DFT results

HSE06-D3(BJ)//r²SCAN+rVV10 predicts that the etch step (*O)3Si(OH) + HCl(g) → (*O)3SiCl + H2O(g) (HCl replacing OH) on OH-terminated a-SiO$_2$, 4.1 OH/nm² (four-coordinate silicon site, initial bond distances to oxygen 1.60, 1.63, 1.64 and 1.64 Å, 1.45 nm² cell) (remark: r2SCAN+rVV10 missed its lab check on barriers; one patch of a glass that a learned potential made; one site of one small amorphous model; the surface is metastable, as it has a lower form) has a reaction barrier with respect to the adsorbed reactant of 1.11 eV, a transition-state energy relative to the separated reactants of 0.75 eV and a transition-state energy relative to the adsorbed products of 0.65 eV.
rev-vdW-DF2//r²SCAN+rVV10 predicts that the reaction [C6H6N]* + Zr(NMe2)4 → NMe2* + [C6H6N]Zr(NMe2)3 (Zr(NMe2)4 = tetrakis(dimethylamido)zirconium) at a full inhibitor layer of aniline (bound by aniline → C6H6N* + ½ H2; 4.5 per nm²) on clean TiN(100) (1.78 nm² supercell) (remark: not checked against measurements; from a constrained structure, not a true saddle; its electronic state is in doubt) has an energy barrier with respect to the adsorbed state of 4.43 eV.
r²SCAN+rVV10 gives the reaction SiH2Cl2(g) → SiH2Cl* + Cl* (dissociative adsorption) at two neighbouring top atoms (bare Si and bare Si) on otherwise H-covered Si(111) (1.15 nm² cell) (remark: this method missed its lab check on barriers) an activation energy with respect to the adsorbed reactant of 0.11 eV, a transition-state energy relative to the separated reactants of -0.21 eV, an E$_a$,rev of 2.31 eV and a ΔE‡_overall, largest rise from any state to a subsequent one of 0.11 eV.
r²SCAN+rVV10 gives the ligand transfer F* + Al(CH3)3 → CH3* + AlF(CH3)2, which hands CH3 to a top Hf atom (originally bonded to 5 F and 1 O) on F-covered amorphous HfO$_2$ (6.7 F atoms/nm²) (1.19 nm² surface cell) (remark: this method missed its lab check on barriers; a higher saddle may lie on the way; a lower path may exist; one patch of a glass that a learned potential made; the surface is metastable, as it has a lower form) a reaction barrier with respect to the adsorbed reactant of 0.50 eV, a transition-state energy relative to the separated reactants of -0.74 eV, a transition-state energy relative to the adsorbed products of 0.76 eV and an overall barrier height with desorption, max(E$_j$ − E$_i$) for state j after state i of 1.67 eV.
r²SCAN+rVV10 predicts that the reaction Si2H6(g) → SiH3* + SiH3* (dissociative adsorption) at the two atoms of one dimer (bare Si and bare Si) on Si$_{0.75}$Ge$_{0.25}$(001)-(2×1):H, with the reaction site excluded from the H coverage (2.41 nm² surface cell) (remark: this method missed its lab check on barriers; one random arrangement of the alloy) has an activation energy with respect to the adsorbed reactant of 0.42 eV, a transition-state energy relative to the separated reactants of -0.02 eV, an E$_a$,rev of 2.66 eV and a ΔE‡_overall, largest rise from any state to a subsequent one of 0.42 eV.
optB88-vdW//r²SCAN+rVV10 gives the reaction NH2* + Si(OH)(OtBu)3 → C12H27O4Si* + NH3 (Si(OH)(OtBu)3 = tris(tert-butoxy)(hydroxy)silane) on amorphous Si$_3$N$_4$ film surface with NH$_2$ and NH site densities of 4.3 and 4.3 nm⁻², respectively (1.16 nm² supercell) (remark: r2SCAN+rVV10 missed its lab check on barriers; a lower path may exist; crowded by its periodic images; its edge-sharing tetrahedra may be unusually reactive; one patch of a glass that a learned potential made; the slab has a lower form) an energy barrier with respect to the adsorbed state of 1.12 eV and a transition-state energy relative to the separated reactants of -0.56 eV.
HSE06-D3(BJ)//r²SCAN+rVV10 with a CCSD(T) cluster correction gives the reaction SiH2Cl2(g) → SiH2Cl* + Cl* (dissociative adsorption) at two bonded surface atoms (bare Ge and bare Ge) on hydrogen-passivated silicon (110) surface outside the reaction site (1.25 nm² surface cell) (remark: r2SCAN+rVV10 missed its lab check on barriers) an activation energy with respect to the adsorbed reactant of 0.46 eV, a transition-state energy relative to the separated reactants of 0.04 eV, an E$_a$,rev of 1.80 eV and a ΔE‡_overall, largest rise from any state to a subsequent one of 0.46 eV.
HSE06-D3(BJ)//r²SCAN+rVV10 with a ωB97M-V cluster correction predicts that the etch step (*Ge)2(*GeBr)GeBr + HBr(g) → (*Ge)2GeBr2 + *GeHBr (HBr breaking the Ge-Ge dimer bond) on (2×1)-reconstructed Ge(100) surface with each dimer atom capped by a single Br (1.28 nm² surface cell) (remark: r2SCAN+rVV10 missed its lab check on barriers) has a reaction barrier measured from the adsorbed initial state of 2.12 eV, a transition-state energy relative to the separated reactants of 1.93 eV, an E$_a$,rev of 1.57 eV and an effective activation energy E$_a$,eff (greatest rise from any state to any later state) of 2.12 eV.
r²SCAN+rVV10 predicts that the reaction HfCp(NMe2)3 → C11H22HfN3* + H* (by C-H scission; HfCp(NMe2)3 = (cyclopentadienyl)tris(dimethylamido)hafnium) on H/Ru(0001) (θ = 1 ML, fcc hollows) (1.01 nm² supercell) (remark: this method missed its lab check on barriers; a lower, reacted state exists) has an energy barrier with respect to the adsorbed state of 1.25 eV.
rev-vdW-DF2//r²SCAN+rVV10 predicts that the reaction O-H* + Ru(PhEt)(Et-chd) → O-Ru(PhEt)(Et-chd·H)* (Ru(PhEt)(Et-chd) = (1-ethyl-1,4-cyclohexadiene)(ethylbenzene)ruthenium) on amorphous WO3 with 4.1 OH per nm² (a model of tungsten's native oxide) (1.46 nm² cell) (remark: r2SCAN+rVV10 missed its lab check on barriers; a higher saddle may lie on the way; a lower path may exist; an electron probably moves on adsorption; crowded by its periodic images; may be too low, as electrons probably enter the slab's coarsely sampled conduction band; one patch of a glass that a learned potential made; the adsorbed molecule is an ion) has an energy barrier with respect to the adsorbed state of 1.33 eV.
RPBE//r²SCAN+rVV10 predicts that the etch step CH3F(g) → CH3 (on 1 O) + F (on 1 Ti) (CH3F breaking its C-F bond) on bare anatase TiO$_2$(101) (1.16 nm² surface cell) (remark: not checked against measurements) has a reaction barrier with respect to the adsorbed reactant of 1.76 eV, a transition-state energy relative to the separated reactants of 1.76 eV and a reverse reaction barrier of 2.34 eV.
rev-vdW-DF2 on r²SCAN+rVV10 geometries predicts that the reaction Si-O + H2O → Si-OH + H-O of one molecule with one Si-O bond in porous low-k organosilicate glass (SiCOH) with two methyl groups per three Si atoms (simulated as Si$_{27}$C$_{18}$O$_{45}$H$_{54}$) (at the bond giving the lowest saddle point located) (remark: barely checked against measurements; the glass is a bond-switching model; probably about 0.2 eV too low, to judge by coupled cluster on molecules) has an energy barrier relative to the most stable pre-reaction complex at the bond of 1.32 eV.
rev-vdW-DF2//r²SCAN+rVV10 predicts that the etch step ClF3(g) → ClF2 (near the surface, with no covalent bond to it) + F (on 1 B), where the ClF2 is held as an anion (ClF3 breaking its Cl-F bond) on monolayer h-BN (1.35 nm² cell) (remark: not checked against measurements; a spin crossing wasn't calculated; its electronic state is in doubt) has a reaction barrier measured from the adsorbed initial state of 0.56 eV, a transition-state energy relative to the separated reactants of 0.12 eV, an E$_a$,rev of 0.37 eV and an effective activation energy E$_a$,eff (greatest rise from any state to any later state) of 0.56 eV.
r²SCAN+rVV10 gives the reaction SiH4(g) → SiH3* + H* (dissociative adsorption) at the two atoms of one dimer (bare Si and bare Si) on clean Si0.25Ge0.75(001)-2×1 (2.51 nm² cell) (remark: this method missed its lab check on barriers; one random arrangement of the alloy) an activation energy with respect to the adsorbed reactant of 0.22 eV, a transition-state energy relative to the separated reactants of -0.12 eV, an E$_a$,rev of 2.10 eV and a ΔE‡_overall, largest rise from any state to a subsequent one of 0.22 eV.
RPBE//r²SCAN+rVV10 predicts that the reaction SiH4(g) + NH2* → NH(SiH3)* + H2(g) (exchange with a surface group; the two bonds swap partners) at a surface Ga atom on otherwise H-covered GaN(0001) (H on three top atoms in four, a neighbouring Ga bears H, 1.05 nm² cell) (remark: not checked against measurements; a higher saddle may lie on the way; the saddle covers only a later part of the step; the surface rearranged as it relaxed) has an E$_{act}$, measured from the start of the reaction coordinate of 1.17 eV, a transition-state energy relative to the separated reactants of 0.38 eV and an energy barrier of the reverse surface reaction, from adsorbed products of 0.41 eV.
r²SCAN+rVV10 gives the reaction Si-H + HCl → Si-Cl + H2 of one molecule with one Si-H bond in amorphous SiCN:H with a hydrogen content of 39 at.% (simulation cell Si$_{36}$N$_{22}$C$_{28}$H$_{54}$) (at the bond giving the lowest saddle point located) (remark: barely checked against measurements; the glass is a bond-switching model; probably about 0.2 eV too low, to judge by coupled cluster on molecules) an energy barrier relative to the most stable pre-reaction complex at the bond of 0.27 eV.